First-principles data

At the ωB97M-V//ωB97X-D3(BJ) level, the gas-phase dissociation AcOnBu⁻ (in loosely held pieces) → CH3C(O)OCH2 + nPr⁻ (parent molecule: butyl acetate) (remark: not checked against measurements; a structure keeps a stray imaginary mode; the ion is at best metastable) shows a dissociation energy at 0 K of 3.57 eV. At the transition-state theory on rev-vdW-DF2//r2SCAN+rVV10 level, the reaction MoO2Cl2 → MoO2Cl* + Cl* at a full inhibitor layer of aniline (bound by aniline → C6H6N* + ½ H2; 2.6 per nm²), less one molecule per cell, on bare (110) face of molybdenum (cell footprint 1.54 nm², gas pressure set to 10 Pa) (remark: not checked against measurements; with estimated vibrations) shows an E$_a$(from adsorbed state, 400 °C) in the Arrhenius rate law of 0.20 eV, a log10(k/s⁻¹) from the adsorbed state at 400 °C of 11.7, a log10(k$_{rev}$/s⁻¹) at 400 °C of 12.3 and a log10 of the one-way (forward) rate per site in s⁻¹ at 400 °C, with no reverse reaction of 4.2. At the r²SCAN level, a Si dangling bond (backed by three O) with added SH near the interface of SiO2 on the polar faces of 4H-SiC (d = 4.6 Å into a-SiO$_2$ from interface 1, 4H-SiC(0001) Si face / a-SiO$_2$) (remark: one site in one model; this method missed its lab check) shows a bond length S-H (q = 0) of 1.341 Å, a sulfur–hydrogen harmonic stretching wavenumber, charge state 0 of 2704 cm^-1, an anharmonic S-H stretch vibration wavenumber, q = 0 of 2613 cm^-1, a harmonic S–deuterium stretch wavenumber, q = 0 of 1942 cm^-1 and a ν$_{anh}$(S-D), charge 0 of 1894 cm^-1. According to rev-vdW-DF2, SiI$_4$ in solid form (molecular crystal, space group Pa-3, 8 formula units per primitive cell) has a ρ$_{calc}$ of 4.310 g/cc, a lattice constant of 11.819 Å and a lowest zone-center optical phonon frequency of 19 cm^-1.